Computed values

- layered perovskite Sr$_2$RuO$_4$, ε$_{biax}$ = -1.5% in the (001) plane: PBEsol perpendicular strain ε$_⊥$ along the (001) normal 0.877 %
- TiMoN (No. 119), ε$_{biax}$ = -0.8% in the (001) plane: r²SCAN perpendicular strain ε$_⊥$ along the (001) normal 0.826 %
- WO$_3$ (No. 113), ε$_{biax}$ = -1.2% in the (001) plane: r²SCAN perpendicular strain ε$_⊥$ along the (001) normal 1.636 %
- NaKNiF$_4$ (No. 107), ε$_{biax}$ = -1.2% in the (001) plane: PBEsol perpendicular strain ε$_⊥$ along the (001) normal 0.746 %
- PbTiO$_3$ (No. 99), ε$_{biax}$ = +2.4% in the (001) plane: LDA perpendicular strain ε$_⊥$ along the (001) normal -3.018 %
- Sr$_3$CuFe$_2$O$_6$ (No. 123), ε$_{biax}$ = +1.6% in the (001) plane: PBEsol perpendicular strain ε$_⊥$ along the (001) normal -1.372 %
- ordered Hf$_{0.75}$Zr$_{0.25}$O$_2$ (No. 115), ε$_{biax}$ = +1.2% in the (001) plane: PBE perpendicular strain ε$_⊥$ along the (001) normal -0.454 %
- Co10B4CTe (I422), -3% biaxial strain in the (001) plane: PBE perpendicular strain ε$_⊥$ along the (001) normal 3.024 %
- LaLuAl$_2$O$_6$ (No. 121), ε$_{biax}$ = +0.75% in the (001) plane: PBE perpendicular strain ε$_⊥$ along the (001) normal -0.547 %
- ordered Ta$_{2.5}$Nb$_{2.5}$Si$_3$ (No. 82), ε$_{biax}$ = +0.8% in the (001) plane: PBE perpendicular strain ε$_⊥$ along the (001) normal -0.578 %
- Fe7Co3Pd3Ni (P4mm), +1.2% biaxial strain in the (001) plane: PBE perpendicular strain ε$_⊥$ along the (001) normal -1.671 %
- Fe$_5$Pt$_2$Ni$_3$ (No. 123), ε$_{biax}$ = -1% in the (001) plane: PBEsol perpendicular strain ε$_⊥$ along the (001) normal 1.092 %
- Pb$_2$CdSeTe$_2$ (No. 107), ε$_{biax}$ = +2% in the (001) plane: r²SCAN perpendicular strain ε$_⊥$ along the (001) normal -0.710 %
- NaNb$_4$O$_5$F (No. 123), ε$_{biax}$ = -1% in the (001) plane: r²SCAN perpendicular strain ε$_⊥$ along the (001) normal 0.561 %
- W$_2$MoGe$_3$Si$_3$ (No. 107), ε$_{biax}$ = +1% in the (001) plane: r²SCAN perpendicular strain ε$_⊥$ along the (001) normal -0.370 %
- CaCuO2 (P4/mmm), +2.4% biaxial strain in the (001) plane: LDA perpendicular strain ε$_⊥$ along the (001) normal -0.873 %
- ordered Zr$_{0.5}$Ti$_{0.5}$O$_2$ (No. 119), ε$_{biax}$ = +1% in the (001) plane: LDA perpendicular strain ε$_⊥$ along the (001) normal -1.333 %
- PbSn4S5 (I4/mmm), +1.6% biaxial strain in the (001) plane: PBEsol perpendicular strain ε$_⊥$ along the (001) normal -0.324 %
- W2NiCuAl4 (P4/mmm), -0.8% biaxial strain in the (001) plane: PBEsol perpendicular strain ε$_⊥$ along the (001) normal 1.058 %
- C16 Zr$_2$Ni (No. 140), ε$_{biax}$ = -0.8% in the (001) plane: PBE perpendicular strain ε$_⊥$ along the (001) normal 0.932 %
- AgO$_4$I (No. 121), ε$_{biax}$ = -2% in the (001) plane: PBE+D3(BJ) perpendicular strain ε$_⊥$ along the (001) normal 2.603 %
- Sr$_2$NbTiO$_6$ (No. 123), ε$_{biax}$ = +0.5% in the (001) plane: PBEsol perpendicular strain ε$_⊥$ along the (001) normal -0.261 %
- Pb$_2$TiSnO$_6$ (No. 99), ε$_{biax}$ = +2% in the (001) plane: PBEsol perpendicular strain ε$_⊥$ along the (001) normal -2.167 %
- orthorhombic ZnGeN$_2$ (No. 33), ε$_{biax}$ = -3% in the (001) plane: PBEsol (remark: doubtful) perpendicular strain ε$_⊥$ along the (001) normal 1.565 %
- ZrSi$_5$N$_8$ (No. 82), ε$_{biax}$ = -0.75% in the (001) plane: LDA perpendicular strain ε$_⊥$ along the (001) normal 1.151 %
- WTiO$_4$ (No. 119), ε$_{biax}$ = -2% in the (001) plane: PBE perpendicular strain ε$_⊥$ along the (001) normal 0.907 %
- InNaO (No. 123), ε$_{biax}$ = -1.2% in the (001) plane: PBEsol perpendicular strain ε$_⊥$ along the (001) normal 0.233 %
- Na$_3$Cu$_5$O$_4$ (No. 8), ε$_{biax}$ = -1.6% in the (001) plane: PBEsol (remark: doubtful) perpendicular strain ε$_⊥$ along the (001) normal 2.038 %
- ordered AgGa$_{0.5}$Al$_{0.5}$S$_2$ (No. 82), ε$_{biax}$ = +2.4% in the (001) plane: PBEsol perpendicular strain ε$_⊥$ along the (001) normal -3.588 %
- ordered Hf$_{0.8}$Zr$_{0.2}$C (No. 139), ε$_{biax}$ = -1.5% in the (001) plane: PBE perpendicular strain ε$_⊥$ along the (001) normal 0.634 %
- In$_6$GaP$_5$As$_2$ (No. 107), ε$_{biax}$ = +1.6% in the (001) plane: r²SCAN perpendicular strain ε$_⊥$ along the (001) normal -2.775 %
- LaYAl$_2$O$_6$ (No. 121), ε$_{biax}$ = +0.8% in the (001) plane: PBEsol perpendicular strain ε$_⊥$ along the (001) normal -0.565 %